First-principles data

DFT (r2SCAN) gives Mg5Si2O8F2 (#14) a formation energy of -3.22 eV atom⁻¹.
r2SCAN+rVV10 predicts that ZnSb2 (#141) has a total magnetic moment per atom of 0.00 μ_B/atom.
r2SCAN+rVV10 predicts that ScSbF6 (#33) has a crystallographic density Dx of 3.88 g/cm3, a decomposition energy ΔEd (compound minus competing phases) of 14 meV/atom and a cohesive energy (E_coh) of 4.92 eV atom⁻¹.
DFT (r2SCAN) predicts that NbCa3O5 (#14) has an average volume per atom of 13.1 Å³ per atom.